According to Stillinger-Weber (force field), rhombohedral Cd<sub>4</sub>HgTe<sub>5</sub> [R3m] (-1.6% (0001) biaxial strain) has an energy relative to the unstrained cell of 4.358 meV/atom and a mean in-plane stress, positive in tension of -1.310 GPa.